Calculated properties

Crystal & Case & Functional & Remark & Band centre of the lowest spin-majority Nb d band within the conduction band, measured from the valence band maximum [eV] & Minimum energy of the lowest spin-majority Nb d level in the CB, measured from the valence band maximum [eV] & top of the lowest niobium d level, majority spin, in the conduction band, above the valence band edge [eV] & Occupancy f of the lowest Nb-d level in the CB (majority spin) [%] & Nb weight of the lowest majority-spin Nb d level in the conduction band [%] \\
\hline
rutile GeO2 (P42/mnm) containing 7.5×10²⁰ cm⁻³ substitutional Nb on Ge sites (2.08% site fraction) & periodic array of neutral dopants, at the undoped r2SCAN lattice, no spin-orbit coupling & LAK on r2SCAN geometries & not checked against measurements & 4.02 & 4.01 & 4.03 & 0.0 & 71 \\